crystal & case & functional & remark & log10 of the forward rate constant in s⁻¹ (200 °C) & log10 of the forward rate constant in s⁻¹ (300 °C) & log10 of the forward rate constant in s⁻¹ (400 °C) & log10 of the backward rate constant in s⁻¹ (300 °C, per site at unit coverages) \\
\hline
the reaction Mo(CO)5* → Mo(CO)4* + CO* on Mo(110) & - & harmonic transition-state theory on RPBE//rev-vdW-DF2 & the barrier may be too low, as DFT didn't follow the whole path & 11.3 & 11.6 & 11.8 & 7.7 \\
the reaction cyclo[C(CH3)CH2CH2CHCH]* → MeCpH* + H* on Ru(0001) & MeCpH: 1-methylcyclopentadiene & harmonic transition-state theory on RPBE//rev-vdW-DF2 & - & 10.1 & 10.7 & 11.1 & 6.3 \\